Calculated properties

Crystal	Space group	System	Method	Result	expt.
MgBe3Te4	Pmn21	-	DD-r2SCANH with spin-orbit coupling	energy by which the lowest direct gap exceeds the band gap with the DD-r2SCANH functional 0.00 eV	-
(102)-oriented InBP2 surface	I-42d	-	r2SCAN+rVV10	ionisation energy 5.5 eV	-
alpha-GeTe	-	temperature: 300, bands: hse06, carriers: electrons, doping: 19	phonons at Γ and the response to a field (r2SCAN+rVV10)	static dielectric constant used in AMSET 81.5; effective polar phonon energy 20 meV	-
Sc3Ru4Sn	Im-3m	-	PBEsol	bulk modulus 175 GPa	-
Tl2CuAsO4	P21/c	-	r2SCAN+U	ρ 7.33 g/cm^3; E_hull (compound itself excluded from the hull) 9 meV/atom	-
CdIn6Sb4Se4	F-43m	-	HSE06	calculated minimum direct energy gap 0.22 eV	-
CoNi2Ga2Ge	Amm2	-	r2SCAN	ρ 7.83 g/cm^3; atomisation energy per atom 4.23 eV atom⁻¹; DOS at EF 0.311 per eV per atom	-
Gd2O3	Pnma	-	HSE06, on the structure from r2SCAN, of the electrons alone, at long wavelengths	index of refraction 2.091; double refraction 0.035	Gd2O3 (cubic, Ia-3): refractive index 1.96 (single crystal, at 589 nm, 298 K)